- amorphous In-Zn oxide (In:Zn = 5:1), In atom (bonded to 5 O; 3.47 Å from the defect) at an O vacancy holding one H (charge +1; as H on metal; the missing O was bonded to 3 In; nearest metals In at 2.1 Å, In at 2.3 Å, In at 2.5 Å, In at 3.1 Å and In at 3.2 Å): LAK on r²SCAN geometries (remark: such values missed their lab check, which had only other elements; a learned potential made the glass) quadrupole coupling constant C_Q of ¹¹⁵In 124 MHz
- O substituting for N at the 180° domain wall on (213̄0) in wurtzite GaN, IDB* domain wall, kink-to-kink distance 2½ cells, step carried by the kinks already present, charge state q = +1, planar defect density of 1 per 87 Å² of wall: r²SCAN on r²SCAN+rVV10 geometries (remark: not checked against measurements; uncorrected for its images' field, which can attract the wall) migration barrier for the domain-wall step through the defect, easier direction 0.967 eV, E_a for the wall step through the defect, harder direction 0.969 eV, overall barrier to wall passage through the defect, lower-barrier direction 1.330 eV, overall energy barrier for the domain wall to pass the defect, harder direction 1.363 eV
- otherwise H-covered Si(001)-2×1, reaction Si2H6(g) → SiH3* + SiH3* (dissociative adsorption; SiH3 goes to the As atom and SiH3 to the Si atom) at the two atoms of one dimer (bare Si and bare As), 2.36 nm² cell: transition-state theory on r²SCAN+rVV10 (remark: this method missed its lab check on barriers) log10 of the number of barrier crossings per second per free site from the gas at 1 Torr, 400 °C 1.3, log10 of the number of barrier crossings per second per free site from the gas at 1 Torr, 600 °C 1.6, log10 of the number of barrier crossings per second per free site from the gas at 1 Torr, 800 °C 1.9, log10 of the number of barrier crossings per second per free site from the gas at 1 Torr, 1000 °C 2.1, log10 k (s⁻¹) for barrier crossing from the adsorbed state, 400 °C 9.3, log10 k (s⁻¹) for barrier crossing from the adsorbed state, 600 °C 10.1
- loss of one H atom from adsorbed C₂H₂ to the Rh(211) surface, leaving CHC* and H*: optB88-vdW//rev-vdW-DF2 (remark: the same calculation in rev-vdW-DF2 missed its lab check) activation energy from the adsorbed reactant 0.28 eV, E_TS relative to the gas-phase reactant -2.69 eV